First-principles data

r2SCAN+rVV10 predicts that calcium-doped Hf$_{0.5}$Zr$_{0.5}$O$_2$ in the polar Pca2_1 phase, Ca on 6.25% of cation sites with compensating V_O on 3.12% of O sites (epitaxial constraint: polar phase (111), biaxial strain +2%, orientation of lowest energy for this phase, 1 SQS, Hf$_{15}$Zr$_{15}$Ca$_2$O$_{62}$) has a mean Bader charge of Ca of 1.59 e, a mean Bader charge of Hf of 2.73 e, a mean Bader charge of Zr of 2.68 e and a mean Bader charge of O of -1.36 e.
HSE06-D3(BJ)//r2SCAN+rVV10 predicts that the etch step (*N)2(*NH)SiF + HCl(g) → (*N)(*NH)SiClF + *NH (HCl breaking the Si-N back bond (to *N)) on Si$_3$N$_4$ (amorphous, surface F: 4.3 nm⁻², surface NH: 4.3 nm⁻²) (reacting Si: initial d(Si-F) = 1.59 Å, d(Si-N) = 1.69, 1.80, 1.84 Å, 1.80 Å bond broken, 1.16 nm² supercell) (remark: not checked against measurements; a ligand bridges two atoms, which the equation doesn't show; its edge-sharing tetrahedra may be unusually reactive; one patch of a glass that a learned potential made; one site of one small amorphous model; the surface is metastable, as it has a lower form) has a reaction energy (from the separated reactants to the product) of 0.13 eV.
HSE06 on r2SCAN geometries gives an In atom (bonded to 6 O; 3.68 Å from the defect) at an O vacancy (charge +2; the missing O was bonded to 1 In, 1 Ga and 2 Zn; nearest metals Zn at 1.9 Å, Zn at 2.2 Å, Ga at 2.4 Å, In at 2.6 Å and Zn at 3.1 Å) in amorphous In-Ga-Zn oxide (In:Ga:Zn = 5:1:6) (remark: such values missed their lab check, which had only other elements; a learned potential made the glass) a quadrupole coupling C_Q of ¹¹⁵In of 291 MHz.
ωB97M-V/SMD//B3LYP-D4 with no outer waters predicts that the aqueous equilibrium [Ce(H2O)8]³⁺ + C4H4O4²⁻ ⇌ [Ce(C4H4O4)(H2O)8]⁺ (ligand, in any protonation state: succinate) (remark: this method missed its lab check; the method's mean absolute error on like measurements is 9.3 log units) has a log10 of the binding constant at 25 °C of 14.3 and a standard Gibbs energy of reaction at 25 °C of -81.4 kJ/mol.
r2SCAN with half a core hole gives an O atom (neighbours Zn at 1.92 Å (which has 4 O), Zn at 2.04 Å (4 O), Ga at 2.08 Å (4 O), In at 2.12 Å (5 O); 2.49 Å from the defect) at an O vacancy (charge 0; the missing O was bonded to 2 Ga and 2 Zn; nearest metals Ga at 1.5 Å, Ga at 1.6 Å, Zn at 2.5 Å, Zn at 2.8 Å and Zn at 3.3 Å) in amorphous oxide with a metal composition of In:Ga:Zn = 1:1:4 (1 eV smearing, energy calibration from the experimental ZnO peak position) (remark: not checked against measurements; a learned potential made the glass; includes a lasting rearrangement of the glass) a peak cross-section of the O K-edge absorption (1st of 3 peaks) of 0.95 Mb, a peak cross-section of the O K-edge absorption (2nd of 3 peaks) of 1.04 Mb and a peak cross-section of the O K-edge absorption (3rd of 3 peaks) of 0.81 Mb.
r2SCAN on PBEsol geometries gives platinum atoms randomly occupying rhodium lattice sites in metallic rhodium (Rh) in Fm$\bar{3}$m (concentration of 25.0 per 100 host sites) a density of states at the Fermi level of 1.4 states/(eV atom).
PBE0-D4//rev-vdW-DF2 gives solid Rh(C5Me5)(cod) (molecular crystal, P21/c symmetry, primitive-cell Z = 4, hypothetical structure with the Co analogue as template) (remark: the same calculation in rev-vdW-DF2 missed its lab check on differences between like compounds; melting and decomposition are ignored; this method overstates metal-organics' vapor pressures, on average over tenfold) a log10 of the vapor pressure in Pa (25 °C) of 0.3.
r2SCAN+rVV10 gives CpCo(CO)2/Ta(110) (bare surface) (non-dissociative adsorption, θ = 0.81 nm⁻²) a deformation energy of the surface of 0.27 eV, a deformation energy of the adsorbate of 6.91 eV, an interaction energy of the deformed adsorbate and surface of -13.98 eV and a nonlocal dispersion term of the adsorption energy of -0.87 eV.
r²SCAN predicts that the point defect N$_{i}$ in carbon (C) in Fd$\bar{3}$m (total spin moment of 0 μB in the +1 charge state and 1 μB in the 0 charge state) (remark: such energies were too low in their lab check) has a vertical emission energy if radiative (electron capture at charge +1) of 3.96 eV, a vertical photoionization energy (electron release from charge 0) of 4.23 eV, a vertical emission energy if radiative (hole capture at charge 0) of 0.13 eV and a vertical photoionization energy (hole release from charge +1) of 0.40 eV.
r2SCAN+rVV10 gives an MFM capacitor at V = 0 (film: Pca21 HfO$_2$ (001), both electrodes: Mo (110)) (8 cation planes thick, bcc Mo strained to fit the film, abrupt single-domain model, polarization counted from cubic fluorite, with 1/2 O added for each outermost cation at its top interface, polarized away from the top interface, planes counted from the interface that the polarization points away from) (remark: not checked against measurements) a density of states at the Fermi level in cation plane 7 of 0.0074 per eV per cation and a density of states at the Fermi level in cation plane 8 of 0.18 per eV per cation.
harmonic transition-state theory on RPBE//rev-vdW-DF2 gives the reaction MoO$_2$Br$_2$* + H* → MoO$_2$Br* + HBr* on Mo(321) precovered with 10.8 H per nm² (1.11 nm² of surface per periodic cell) (remark: it may split as it lands; a ligand has nearly left the adsorbed molecule; the layer rearranges into a higher form than its reference, and a lower one may exist; close to its periodic image, so may depend on the cell's size; the path's real top is probably higher; only an estimate, as no saddle converged; may be too fast, as any rise to the separated fragments isn't counted) a log10 of the forward rate constant in s⁻¹ (200 °C, per site at unit coverages) of -5.4, a log10 of the forward rate constant in s⁻¹ (300 °C, per site at unit coverages) of -1.9 and a log10 of the forward rate constant in s⁻¹ (400 °C, per site at unit coverages) of 0.7.
r²SCAN gives an O atom (neighbours Ga at 1.85 Å (which has 4 O), Ga at 1.85 Å (5 O), Ga at 2.06 Å (4 O); 2.12 Å from the defect) at an O vacancy holding two H (charge 0; as two H on metals; the missing O was bonded to 3 Ga; nearest metals Ga at 1.6 Å, Ga at 2.0 Å, Ga at 2.1 Å, Ga at 3.0 Å and Ga at 3.6 Å) in Ga$_2$O$_3$ (amorphous) (remark: not checked against measurements; a learned potential made the glass; with the core hole its sign may differ) an initial-state O 1s binding-energy shift (relative to its element's mean in the defect-free film) of -0.06 eV and an initial-state O 1s binding-energy shift (relative to the same atom without the defect) of 0.49 eV.
HSE06 on r2SCAN geometries predicts that an O atom (bonded to 2 Ga and 1 Zn; 2.64 Å from the defect) at an O vacancy (charge +2; the missing O was bonded to 3 Ga and 1 Zn; nearest metals Ga at 2.1 Å, Ga at 2.3 Å, Ga at 2.3 Å, Zn at 2.4 Å and Ga at 3.0 Å) in amorphous In-Ga-Zn oxide (In:Ga:Zn = 1:3:2) (remark: such values missed their lab check; a learned potential made the glass) has a quadrupole coupling C_Q of ¹⁷O of 5.26 MHz.
PBEsol ΔSCF on r2SCAN+rVV10 geometries predicts that a surface Hf atom (bonded to 6 O and H, and to C of the adsorbate; 1.8 Å below the adsorbate-free surface's top heavy atom) beside intact adsorbed BMe3 on hydroxylated monoclinic HfO2(-111), with 2.3 terminal OH and 2.3 bridging OH per nm² (coverage 0.76 per nm²) (remark: its lab check passed, but had no case like this; its calibration, in a metal, may not carry over; less sure for a transition metal in a compound) has a core-level Hf 4f7/2 binding energy (from the vacuum level of the adsorbate-free surface, calibrated to one measured line) of 21.14 eV.
TASK on r2SCAN geometries predicts that GaAlAs$_2$ in the P-4m2 structure with 6.25% C occupancy of the As sublattice (1.4×10²¹ cm⁻³) (ordered alloy, periodically repeated neutral dopants, lattice constants fixed at the undoped r2SCAN values, no SOC) (remark: not checked against measurements) has an energy of the conduction valley at Γ relative to the band edge (undoped host) of 0.159 eV, a change on doping in the energy of the conduction valley at Γ relative to the band edge of -0.104 eV, an energy of the conduction valley at 0.94 of the way from Γ to M relative to the band edge (undoped host) of 0.352 eV and a change on doping in the energy of the conduction valley at 0.94 of the way from Γ to M relative to the band edge of 0.043 eV.
PBEsol gives a single gold adatom at the B-type step edge, with its triangular microfacet, on iridium (111) (remark: the same calculation in r2SCAN+rVV10 missed its lab check on metal adatoms) an adsorption energy at the step's foot, from the free atom (negative if bound) of -4.067 eV.
rev-vdW-DF2 predicts that CH$_3$CH(CH$_3$)CH$_3$(ads) on Ni$_2$Al$_3$(10$\bar{1}$1) with Al termination (remark: this method missed its lab check) has an adsorption energy (negative if bound) of -0.40 eV and a formation energy (against CH4(g) and H2(g)) of 1.50 eV.
RPBE gives a 3-atom Ru cluster on TiN(111) terminated by a complete NH layer at the positions of the next N layer (lowest-lying isomer found, unreacted with the support) (remark: the same calculation in r2SCAN+rVV10 missed its lab check; a much lower form counts as reacted only by a slightly stretched bond; the intact adatom is only metastable; rests on an intact structure that is metastable against reacting with the surface; an idealized termination) a binding energy per atom against isolated adatoms (positive if bound) of 0.37 eV and an energy to detach one atom as an isolated adatom of 1.17 eV.
HSE06-D3(BJ)//r2SCAN+rVV10 gives the reaction Hf* + 4 F* + 4 Zn(C2H5)2(g) → Hf vacancy + Hf(C2H5)4(g) + 4 ZnF(C2H5)(g) at a top Hf atom (originally bonded to 6 F) on ($\bar{1}$11) facet of HfF$_4$ (simulation cell with a 1.78 nm² cross-section parallel to the surface) (remark: r2SCAN+rVV10 missed its lab check on which materials etch) an overall reaction energy per atom removed of 7.61 eV.
LAK on r2SCAN geometries gives an O atom (bonded to 1 In and 2 Ga; 3.03 Å from the defect) at an O vacancy holding one H (charge -1; as H on metal; the missing O was bonded to 1 In and 2 Ga; nearest metals Ga at 1.3 Å, Ga at 2.0 Å, In at 2.2 Å, Ga at 3.5 Å and Ga at 3.6 Å) in amorphous In-Ga oxide (In:Ga = 1:5) (remark: such values missed their lab check; a learned potential made the glass; metals trap two of the electrons, and in HSE06 such forms are almost never as stable as charge +1) a quadrupole coupling C_Q of ¹⁷O of 3.91 MHz.
PBEsol gives F interstitial transport along the (101) twin in MnP-structured NiSi (remark: not checked against measurements; some host atoms leave their sites in the lowest form) a segregation energy from the same defect in bulk NiSi (negative if bound) of -2.34 eV.
PBEsol ΔSCF on r2SCAN+rVV10 geometries gives a C atom (bonded to 2 H and 2 C; one of 2 alike) of intact adsorbed Ru(EtCp)2 on bare Ge(100), with buckled dimers (p(2×2)) (coverage 0.78 per nm²) (remark: not checked against measurements; partly dissociated, with a bond stretched by over 18%) a core-level C 1s binding-energy shift (relative to C bonded to 2 H and 2 C in gaseous Ru(EtCp)2) of -0.45 eV.
RPBE//r2SCAN+rVV10 predicts that the etch reaction MgF2(s) + 2 H(Me2amd)(g) → Mg(Me2amd)2(g) + 2 HF(g) (Me2amd = N,N'-dimethylacetamidinate) of MgF$_2$(s) in P42/mnm (remark: only r2SCAN+rVV10 has a lab check's verdict) has an overall reaction energy per atom removed of 3.48 eV.
rev-vdW-DF2 gives Rh(C2H4)2 adsorbed on Al/Rh-terminated RhAl(110) precovered with 5.9 AlCl per nm² (1.01 nm² cell) a net Bader charge on the adsorbate of -1.24 e, a work function change on adsorption of 0.06 eV and a highest harmonic wavenumber of the adsorbate of 3144 cm-1.
PBEsol ΔSCF on r2SCAN geometries gives a W atom (bonded to 1 H at 1.85 Å and 10 W at 2.74 to 3.23 Å; bonded to the added H; 3.1 Å into the electrode from the electrode's outer plane that the polarization points away from) at interstitial H (3.0 Å into the electrode from the electrode's outer plane that the polarization points towards) in a stack of W(001)/orthorhombic Hf$_{0.5}$Zr$_{0.5}$O$_2$/W(001) stack (remark: atoms' shifts narrowly missed their lab check; one small model of the interface) a core-level W 4f binding-energy shift (relative to the same atom without the defect) of 0.11 eV, an initial-state part of the W 4f shift (relative to the same atom without the defect) of 0.12 eV and a final-state (screening) part of the W 4f shift (relative to the same atom without the defect) of -0.01 eV.
DD-r2SCAN predicts that Bi$_{Si}$–Si$_{i}$ in elemental silicon (Si) (total spin moment of 0 μB in the +3 charge state and 1 μB in the +2 charge state) (remark: one charge is never the lowest (negative U); the pair isn't bound at some charges) has a transition level above valence band (+3/+2) of 0.25 eV and a transition level below conduction band (+3/+2) of 0.90 eV.
rev-vdW-DF2 predicts that Pt(MeCp)Me3 adsorbed on bare RuAl(110) (coverage 1.00 per nm², intact) (remark: the same calculation in r2SCAN+rVV10 missed its lab check; partly dissociated, with a bond stretched by over 18%; at best metastable, as a reacted form is lower in r2SCAN+rVV10) has an adsorption energy (negative if bound) of -2.56 eV.
r2SCAN+rVV10 predicts that a short-circuited capacitor of tetragonal P4mm PbTiO$_3$(001) with Co-terminated CoAl(001) electrodes (16 cation planes thick, ending in TiO2 below and PbO above, CsCl-type CoAl strained to fit the film, abrupt single-domain model, polarized away from the top interface, at the interface that the polarization points toward) (remark: not checked against measurements) has a distance from the film's outermost cations to the electrode's first plane of 1.69 Å, a buckling of the electrode's first plane of 0.00 Å, a Bader charge of the nearer half of the electrode of 0.46 e/nm², a mean Bader charge of the film's outermost O of -1.22 e and a greatest height of the film's O beyond its outermost cations of -0.22 Å.
HSE06 predicts that a vanadium atom occupying a Zr lattice site in monoclinic zirconium oxide in P2$_1$/c (charge 0, spin 1/2, about C1 symmetry, nucleus: V with 6 O at 1.76 to 2.35 Å, part of the defect and with the most spin) (remark: transition-metal guests' couplings missed their lab check; the orbital term is left out, and may be large) has a principal ⁵¹V hyperfine value (smallest in size) of 28.1 MHz, a principal ⁵¹V hyperfine value (middle in size) of -61.6 MHz, a principal ⁵¹V hyperfine value (largest in size) of -345 MHz and a core-polarization part of the isotropic ⁵¹V hyperfine coupling of -254 MHz.
r²SCAN gives Ru interstitial in hydrogenated amorphous silicon nitride (a-SiN:H, 20 at.% H) (0 charge state, average over supercells) (remark: the glass is a bond-switching model) a Bader charge of Ru (at the transition state of migration) of 0.20 e, a net spin moment (at the transition state of migration) of 0.0 μB and a strain energy of the glass (at the transition state of migration) of 5.30 eV.
PBEsol ΔSCF on r2SCAN+rVV10 geometries predicts that a surface Ru atom (bonded to 3 H and 9 Ru, and to Si of the adsorbate; 0.1 Å above the adsorbate-free surface's top heavy atom) beside intact adsorbed SiH2(NEt2)2 on Ru(0001) with 1 ML of H in fcc sites (surface coverage 0.63 nm⁻²) (remark: its lab check passed, but had no case like this; at best metastable, as a reacted form is lower) has a core-level Ru 3d5/2 binding energy (from the Fermi level, calibrated to one measured line) of 279.78 eV and a core-level Ru 3d5/2 binding-energy shift (relative to the substrate's own line) of -0.22 eV.
HISS predicts that Al$_{Si}$–V$_{O}$ in alpha-quartz silicon dioxide (overall spin moment 0 μB when the defect charge is +1, 1 μB when it is 0, metastable arrangement when it is +1) (remark: it has rearranged away from the named sites; one charge is never the lowest (negative U); such values missed their lab check) has a vertical emission energy if radiative (electron capture at charge +1) of 1.40 eV, a vertical photoionization energy (electron release from charge 0) of 7.73 eV, a vertical emission energy if radiative (hole capture at charge 0) of 1.25 eV and a vertical photoionization energy (hole release from charge +1) of 7.58 eV.